Simulation summary

When the V(Co)^{0} defect (14-fold site) in tetragonal Ru-Co-Ni-Al compound RuCo2Ni3Al6 in No. 107 (24-atom cell) is calculated with PBEsol+DMFT, the largest persistent d-electron local moment in the paramagnet is 0.371 Bohr magnetons and the largest unscreened (instantaneous) d-shell local moment is 1.381 Bohr magnetons.